Sc2CaS3 [#164] by r²SCAN → C_abs/V of a small sphere in water (400–700 nm) 36 μm²/μm³, C_abs/V of a small sphere in water (700–1350 nm) 11 μm²/μm³
Ca4MgSn3 [I4/mcm] by r²SCAN → C_abs/V of a small sphere in water (400–700 nm) 14 μm²/μm³, C_abs/V of a small sphere in water (700–1350 nm) 5.8 μm²/μm³
ZnRhCa4 [#15] by r²SCAN → C_abs/V of a small sphere in water (400–700 nm) 39 μm²/μm³, C_abs/V of a small sphere in water (700–1350 nm) 6.0 μm²/μm³
CuPd2Rh [#160] by r²SCAN → C_abs/V of a small sphere in water (400–700 nm) 13 μm²/μm³, C_abs/V of a small sphere in water (700–1350 nm) 3.1 μm²/μm³
Au3PdLa2 [#25] by r²SCAN → C_abs/V of a small sphere in water (400–700 nm) 22 μm²/μm³, C_abs/V of a small sphere in water (700–1350 nm) 7.3 μm²/μm³
BaLa2Zn6 [P6/mmm] by r²SCAN → C_abs/V of a small sphere in water (400–700 nm) 29 μm²/μm³, C_abs/V of a small sphere in water (700–1350 nm) 5.2 μm²/μm³
Ni2Ta4C [#227] by r²SCAN → C_abs/V of a small sphere in water (400–700 nm) 11 μm²/μm³, C_abs/V of a small sphere in water (700–1350 nm) 4.8 μm²/μm³
Sr2Pt2Zn15 [R-3m] by r²SCAN → C_abs/V of a small sphere in water (400–700 nm) 16 μm²/μm³, C_abs/V of a small sphere in water (700–1350 nm) 2.7 μm²/μm³
In2Rh6C [#225] by r²SCAN → C_abs/V of a small sphere in water (400–700 nm) 16 μm²/μm³, C_abs/V of a small sphere in water (700–1350 nm) 4.0 μm²/μm³
La8AsP3Te4 [R-3m] by r²SCAN+rVV10 → C_abs/V of a small sphere in water (400–700 nm) 7.5 μm²/μm³, C_abs/V of a small sphere in water (700–1350 nm) 17 μm²/μm³
Ga3RhHf2 [#8] by r²SCAN → C_abs/V of a small sphere in water (400–700 nm) 13 μm²/μm³, C_abs/V of a small sphere in water (700–1350 nm) 5.5 μm²/μm³
SnGa4Pd3Ba2 [#115] by r²SCAN → C_abs/V of a small sphere in water (400–700 nm) 23 μm²/μm³, C_abs/V of a small sphere in water (700–1350 nm) 5.4 μm²/μm³
InPt2Gd [#194] by r²SCAN → C_abs/V of a small sphere in water (400–700 nm) 21 μm²/μm³, C_abs/V of a small sphere in water (700–1350 nm) 5.9 μm²/μm³
Au3Cu4Mg2 [#12] by r²SCAN → C_abs/V of a small sphere in water (400–700 nm) 28 μm²/μm³, C_abs/V of a small sphere in water (700–1350 nm) 1.8 μm²/μm³
CuNi4Y2Sb3 [#115] by r²SCAN → C_abs/V of a small sphere in water (400–700 nm) 19 μm²/μm³, C_abs/V of a small sphere in water (700–1350 nm) 7.5 μm²/μm³
IrFrCl6 [#166] by r²SCAN+rVV10 → C_abs/V of a small sphere in water (400–700 nm) 3.0 μm²/μm³, C_abs/V of a small sphere in water (700–1350 nm) 10 μm²/μm³